Calculated properties

Calculations on GeSe<sub>2</sub> (Fdd2) with revTPSS yield a theoretical band gap of 1.7 eV. Experiment gives GeSe2 (amorphous) an optical gap of 2.2 eV (optical absorption).
With PBEsol, we obtain for the (110) surface of PtNiGeSi (Pmm2) (4.7 Å film) a theoretical band gap of 0.0 eV.
With PBE0@PBE, we obtain for CuAu-type In<sub>0.5</sub>Ga<sub>0.5</sub>P a theoretical band gap of 2.1 eV. In experiments on In0.5Ga0.5P (alloy, F-43m), the band gap is 1.85 eV (direct).
Calculations on tetragonal PtS with HSE06 yield a theoretical band gap of 1.6 eV. In experiments on it, the optical gap is 0.8 eV (298 K).